Calculated properties

GGA-PBEsol run on Nd-doped tetragonal (P42/nmc) HfO2 with Nd on 6.25% of cation sites and compensating vacancies on 1.56% of O sites, unstressed, disorder represented by a single Hf30Nd2O63 quasirandom cell (remark: the same calculation in r2SCAN+rVV10 missed its lab check; the tetragonal cell is distorted, and is tetragonal only on average) finished: mean static permittivity (at fixed strain) = 40.5, lowest principal static permittivity (at fixed strain) = 25.0, middle principal static permittivity (at fixed strain) = 34.1, highest principal static permittivity (at fixed strain) = 62.3
r2SCAN+rVV10 with PBEsol's Born charges and ε∞ run on TiO2 in the rutile structure with Te occupying 2 of the Ti sites in 8 formula units, 1 SQS, zero stress, SG Cm, ideal rutile axes a ≤ b, single domain, 0 K, const. strain (remark: this method missed its lab check; a very soft mode makes the permittivity uncertain along one axis; the cell is polar, so this may be a frozen ferroelectric's response; undoped rutile TiO2 comes out much too soft) finished: mean static permittivity = 316, static permittivity along a = 372, static permittivity along b = 372, static permittivity along c = 205
r²SCAN run on polar orthorhombic (Pca21) Hf0.5Zr0.5O2 with Co on 6.25% of the cation sites and compensating vacancies on 3.12% of the O sites, unstressed, disorder represented by a single Hf15Zr15Co2O62 quasirandom cell finished: mean static permittivity (at fixed strain) = 23.6, static permittivity along the long axis a (at fixed strain) = 20.4, static permittivity along b (at fixed strain) = 24.7, static permittivity along the polar axis c (at fixed strain) = 25.7
GGA-PBEsol run on Gd-Ta co-doped m-Hf0.5Zr0.5O2 (P21/c), 6.25 cat% Gd and 6.25 cat% Ta, unstressed, disorder represented by a single Hf14Zr14Gd2Ta2O64 quasirandom cell finished: mean static permittivity (at fixed strain) = 20.1, lowest principal static permittivity (at fixed strain) = 16.3, middle principal static permittivity (at fixed strain) = 21.0, highest principal static permittivity (at fixed strain) = 23.0